Calculated properties

Q: What does TASK on r2SCAN+rVV10 geometries give for 2H-MoS2 (P63/mmc) doped on the S site to Se/(Se + S) = 6.25% (2.3×10²¹ cm⁻³) (bulk layered crystal, periodic array of neutral dopants, at the undoped r2SCAN+rVV10 lattice, no spin-orbit coupling) (remark: not checked against measurements)?
A: The energy of the conduction valley at K relative to the valley between Γ and K (undoped host) is -0.072 eV and the change on doping in the energy of the conduction valley at K relative to the valley between Γ and K is 0.062 eV.